Formula & Space group & Case & Theory & Remark & Result \\
\hline
Al2La & Fd-3m, #227 & chemical (antisite) disorder, LRO parameter 0.01, ordered = 1, random = 0 & DFT-PBEsol & the lattice partly rebuilt itself on relaxing; a cell changed shape, which a film might not allow; not fully relaxed & g(EF), electronic density of states per atom at the Fermi level 0.63 states/(eV atom); energy per atom relative to the perfect crystal 0.254 eV/atom \\
GaN(10-10), with one NH2 on each top Ga and one H on each top N & - & band of the Ga-N stretch of NH bonded to Ga and Si (mixed with the Si-N stretch of NH bonded to Ga and Si; one mode per cell) at the reacting site after the step N-H* + SiMe3(NMe2) → N-SiMe3* + HNMe2, 1.0 nm² cell & DFT-PBEsol & not checked against measurements; another conformer than in r2SCAN+rVV10; the product may have lower forms; rough, from few k-points & total in-plane IR intensity per cell (both components added) 110 km/mol \\
NiCp(NO) adsorbed on Ni/Si-terminated NiSi(111) precovered with 1.9 (Cp) per nm² & - & A = 1.54 nm² & r²SCAN+rVV10//rev-vdW-DF2 & the same calculation in rev-vdW-DF2 missed its lab check on clean surfaces; the clean surface's cell may differ in width & change in adsorbate binding energy from the clean surface (positive = weakened, negative = strengthened) 0.27 eV \\
La-doped HfO2/SiO2 bilayer on the Si(001) substrate & - & added B atom (bonded to 1 O at 1.35 Å and 2 Si at 2.08 Å; 1.0 Å into the Si from the Si/SiO2 interface at the channel's lower face) at a Si dangling bond (backed by two Si and one O) with B in place of the Si (charge 0; 1.0 Å into the Si from the Si/SiO2 interface at the channel's lower face) in a stack & HSE06 ΔSCF & atoms' shifts narrowly missed their lab check; one small model of the interface & Si-VBM-referenced B 1s binding energy Eb with single-line calibration to experiment 189.72 eV \\